First-principles data

AlMe3 adsorbed on bare amorphous InGaZnO4, molecular adsorbate, areal density 0.86 nm⁻² | r2SCAN+rVV10 (remark: one small patch, and a learned potential made the glass; at best metastable, as a reacted form is lower in r2SCAN+rVV10) | shortest interfacial C-In bond, adsorbate C to substrate In: 2.44 angstrom | shortest interfacial Al-O bond, adsorbate Al to substrate O: 1.80 angstrom | largest change in d(Al–C) from the free to the adsorbed molecule: 0.154 angstrom | largest change in d(C–H) from the free to the adsorbed molecule: 0.011 angstrom